First-principles data

Pd8PtAu3 (P-1) / r²SCAN / Pd 4d orbital occupancy per atom: 9.3 / band center ε_4d − E_F of occupied Pd states: -2.29 eV / Pt 5d orbital occupancy per atom: 9.0 / band center ε_5d − E_F of occupied Pt states: -2.79 eV / Au 5d orbital occupancy per atom: 9.7 / band center ε_5d − E_F of occupied Au states: -4.02 eV
Mo3Se2S4 (P-6m2, no. 187) / r2SCAN+rVV10 / average atomic basin volume of molybdenum from Bader analysis: 12.8 Å^3 / average atomic basin volume of selenium from Bader analysis: 23.0 Å^3 / average atomic basin volume of sulfur from Bader analysis: 22.7 Å^3
TlCe4S8 (C2/m, no. 12) / r2SCAN+rVV10 / V_zz(Tl): -10.7 ×10²¹ V/m² / thallium electric field gradient (EFG) asymmetry parameter: 0.13
HfPd9Zn2 (P4/mmm, no. 123) / r²SCAN / Hf 5d orbital occupancy per atom: 2.7 / band center ε_5d − E_F of occupied Hf states: -3.11 eV / Pd 4d orbital occupancy per atom: 9.4 / band center ε_4d − E_F of occupied Pd states: -2.70 eV / Zn 3d orbital occupancy per atom: 10 / band center ε_3d − E_F of occupied Zn states: -6.86 eV
Pb2HoAl3O8 (Pn-3m, no. 224) / r²SCAN / ⟨q_Bader⟩(Pb): 1.35 e / ⟨q_Bader⟩(Ho): 2.26 e / ⟨q_Bader⟩(Al): 2.57 e / ⟨q_Bader⟩(O): -1.58 e
Sr2AsH (P2_1/c, no. 14) / r2SCAN+rVV10 shifted to the HSE06 gap / n (λ = 589 nm, E at 3° to c): 2.82 / b-axis refractive index at 589 nm: 2.83 / refractive index nearly perpendicular to (100) at a wavelength of 589 nm: 2.93
Rb2K3WO6 (C2/m, no. 12) / HSE / max abs(m) in O atomic spheres: 0.25 μ_B
Sc3Ni4Si4 (Immm, no. 71) / r²SCAN / worst-axis resistivity scaling figure of merit ρ_0 × λ: 33.9 ×10⁻¹⁶ Ω m²
RaSr2Y6O12 (P-6, no. 174) / r2SCAN + spin-orbit coupling / band gap E_g including spin-orbit coupling (r2SCAN): 3.63 eV
HgMnSe2 (R-3m) / r2SCAN+rVV10 / N(E_F): 0.16 per eV per atom
Pt5Au3 (Pmmm) / r²SCAN / average atomic basin volume of platinum from Bader analysis: 16.1 Å^3 / average atomic basin volume of gold from Bader analysis: 16.0 Å^3
K3CrPu2Te6 (C2/m, no. 12) / HSE / theoretical minimum direct band gap: 1.02 eV